alpha-Al2O3 [R-3c], C on Al's site next to Si on Al's site, charge -1, C1 symmetry, local vibrational mode: the highest of 5
functional: PBEsol at r2SCAN's lattice
remark: its lab check passed, but had no case like this
ω_harm: 1145 cm^-1

thermal ALD of Mo5Si3 on Si-terminated Mo5Si3(110) using MoBr4 and then SiH2Cl2, doses: 10 Pa for 2 s then 100 Pa for 10 s, with 5 s purges
functional: a mean-field microkinetic model on optB88-vdW//rev-vdW-DF2 (worse than guessing on published processes)
remark: this model missed its lab check; growth from the precursor alone may be false; some by-products' volatility is assumed; no growth of Mo5Si3; that may be false, as this functional puts deposition too far uphill
net Mo gain per ALD cycle at a substrate temperature of 100 °C: 0.00 atoms/nm²
net Si gain per ALD cycle at a substrate temperature of 100 °C: 0.00 atoms/nm²
net Mo gain per ALD cycle at a substrate temperature of 200 °C: 0.00 atoms/nm²
net Si gain per ALD cycle at a substrate temperature of 200 °C: 0.00 atoms/nm²
net Mo gain per ALD cycle at a substrate temperature of 300 °C: 0.077 atoms/nm²
net Si gain per ALD cycle at a substrate temperature of 300 °C: 0.15 atoms/nm²

zinc-blende SiGe [F-43m], Sb on Si's site next to interstitial F, an ordered alloy, charge 0, Cs symmetry, local vibrational mode: the 2nd highest of 5 found about its light atoms, mostly of atoms other than the defect's F
functional: HSE06 at r2SCAN's lattice
remark: the defect has a further local mode, which wasn't calculated
ω_harm (64-site cell, 1 k-point): 434 cm^-1

shorted capacitor of monoclinic (P21/c) ZrO2 (001) between Ni(001) electrodes, film of 8 cation layers held to the polar phase's cell, 2-fold axis a along the polar phase's long axis, face-centred cubic Ni in-plane strained to the film, abrupt, single domain
functional: LDA on r2SCAN+rVV10 geometries
remark: not checked against measurements
energy difference ΔE with respect to the equivalent polar-film capacitor: -53 meV per formula unit
interface-and-field contribution to the energy relative to the polar capacitor: -0.15 J m-2